At the PBEsol level, MgLaCu2 (space group Fm-3m, no. 225) (under biaxial strain of +2.4% in the (111) plane) (remark: doubtful) shows an E_strained − E_unstrained of 3.601 meV atom⁻¹.
At the PBEsol level, V2Os (space group P-3m1, no. 164) shows a B0 of 284 GPa.
According to SevenNet-0 (machine-learned potential), Sc2RuNi (space group P4/mmm, no. 123) (at 5 GPa) has a cell volume per atom of 15.8 Å^3/atom.
According to PET-OMat-S (machine-learned potential), NbTi2C2N (space group Amm2, no. 38) has a lowest Γ-point phonon frequency excluding acoustic modes (imaginary reported as negative) of 70.38 cm⁻¹.
According to PBEsol, Sr3CaHg8 (space group Cm) has a mean nearest-neighbour (NN) distance of calcium for a coordination number of 14 of 3.452 Å and a mean nearest-neighbour (NN) distance of strontium for a coordination number of 14 of 3.470 Å.
According to BEEF-vdW, ZnPd2In (space group Fm-3m, no. 225) has a cell volume per atom of 16.7 Å^3/atom.
According to PBEsol, In6PAs5 (space group C222, no. 21) has a Hill-averaged shear modulus GH of 27.15 GPa, an E_VRH of 70.35 GPa, a Poisson's ratio (Voigt–Reuss–Hill average) of 0.296, a Vickers hardness (empirical model) of 4.099 GPa, a longitudinal sound velocity vl (polycrystalline) of 4.137 km/s and a polycrystalline transverse sound velocity of 2.229 km/s.
According to PBEsol, Cu2SiO4 (space group I-42d, no. 122) (under biaxial strain of -0.8% in the (001) plane) has a magnetic moment of 0.24 μB per atom.